Calculated properties

ZnInGeAs3 in Cm / RPBE (remark: relaxed again to a volume 9% larger than its try's) / energy of hydrogen adsorption with the revised Perdew–Burke–Ernzerhof (RPBE) functional -0.27 eV